First-principles data

[r2SCAN meta-GGA] tetragonal Ge2LaMgRu2 in P4mm, neutral Ge antisite on the Ru site (Ge_Ru), 24-atom cell, chemical potentials of the pure elements: ΔEf = 2.18 eV
[r2SCAN+D3(BJ)] trigonal Bi3Sb2ScTe9 in P3m1, neutral Sb antisite on the Bi site (Sb_Bi) (site 3 of 3), 45-atom cell, chemical potentials of the pure elements: ΔEf = 0.33 eV
[r2SCAN meta-GGA] monoclinic ordered Sn0.25Ge0.5Si0.25O2 in P2/m, neutral O vacancy (V_O) (next to 2 Ge and 1 Sn), 48-atom cell, chemical potentials of the pure elements: ΔEf = 4.46 eV
[HSE06 hybrid DFT] Ag3InTiSe4 in P-43m, neutral Ag vacancy, 36-atom cell, from the pure elements (remark: doubtful: it includes the strain energy of another functional's geometry): ΔEf = 1.48 eV
[DFT (PBEsol)] cubic AgF6Te in Fm-3m, neutral native F interstitial (F_i), 32-atom cell, chemical potentials of the pure elements: ΔEf = 0.55 eV
[HSE06+D3(BJ)] triclinic Br2N3S2V in P-1, neutral interstitial Xe atom (Xe_i), 32-atom cell, chemical potentials of the pure elements (remark: doubtful: it includes the strain energy of another functional's geometry): ΔEf = 1.27 eV
[PET-OMAD-S+D3(BJ) (machine-learned potential)] monoclinic ordered ZnS0.75Se0.25 in Cm, neutral S vacancy (V_S) (site 5 of 6), 32-atom cell, chemical potentials of the pure elements: ΔEf = 3.99 eV
[r2SCAN meta-GGA] Nb2Co3Cu in R-3m, neutral Cu-on-Nb antisite, 24-atom cell, from the pure elements (remark: doubtful: the cells may be in different spin or electronic states, so their differences needn't come from the stated change): ΔEf = -1.67 eV